First-principles data

With HSE06, we obtain for CsNaMnCl$_{4}$Br$_{2}$ (I-4m2) a maximum local spin moment of 3.395 μ_B.

Calculations on BaMn$_{2}$F$_{6}$ (P-31m) with mBJ yield a maximum local spin moment of 4.643 μ_B.

Calculations on MnAlSn (P4/nmm) (spins up-down-up-down) with LDA yield a maximum local spin moment of 0.281 μ_B.

Calculations on Li$_{2}$MnSiSe$_{4}$ (I-42m) with optB86b-vdW yield a maximum local spin moment of 4.174 μ_B.

With HSE06, we obtain for EuZnSbF (P4/nmm) a maximum local spin moment of 6.718 μ_B.

Calculations on RuTi$_{2}$O$_{6}$ (P312) (+1.5% biaxial strain parallel to (0001)) with HSE06 yield a maximum local spin moment of 1.461 μ_B.

With PBEsol, we obtain for rhenium ditelluride (P-6m2) (lattice fixed to that of WTe$_{2}$) (remark: doubtful) a maximum local spin moment of 0.391 μ_B.

Calculations on cubic perovskite AgNiF$_{3}$ with LDA (remark: doubtful: the run may have ended in a false, metastable or unconverged electronic or spin state) yield a maximum local spin moment of 0.000 μ_B.

Calculations on Fe$_{2}$BiSbO$_{8}$ (Immm) with HSE12s yield a maximum local spin moment of 2.673 μ_B.

With MS-PBEl, we obtain for H$_{4}$MnO$_{2}$F$_{2}$ (C2/m) a maximum local spin moment of 4.618 μ_B and a median optical excitation energy of 13.97 eV.

Calculations on PrNi$_{5}$ (P6/mmm) (+1.6% biaxial strain parallel to (0001)) with PBEsol+SOC (remark: doubtful) yield a maximum local spin moment of 1.657 μ_B.

Calculations on CuFeBr$_{2}$I$_{2}$ (P1) (+2% biaxial strain parallel to (010)) with WC yield a maximum local spin moment of 3.437 μ_B.